compound; system; method; remark; ¹⁷O quadrupole coupling constant (C_Q) [MHz]; η_Q
InGaZnO4 quenched into the amorphous state at 270 K ps⁻¹; "O atom (bonded to 2 In and 2 Zn; 3.65 Å from the defect) at interstitial H (charge +1; as a hydroxyl; nearest metals In at 2.7 Å, Zn at 2.8 Å, In at 2.8 Å, In at 3.1 Å and In at 3.1 Å)"; DFT (r2SCAN); "such values missed their lab check; a learned potential made the glass; includes a lasting rearrangement of the glass; the sign means little, as η is near 1"; 3.62; 1